First-principles data

compound  space group  case  functional  net magnetic moment [μB/atom]
NiZn2Si  I4/mmm  on the lattice of NiCu2Si  BLYP  0.00